Simulation summary

We ran DFT-PBEsol on the (010) facet of hafnium titanium oxide (HfTiO4) (space group P2_12_12, no. 18) (film thickness 7.6 Å) and found that its γ_surf is 1.42 J/m^2.